DFT results

compound  space group  system  functional  cell volume per atom [Å³ per atom]
In4AlPAs4  Imm2  +3% uniaxial strain along [100]  hybrid DFT (HSE06)  27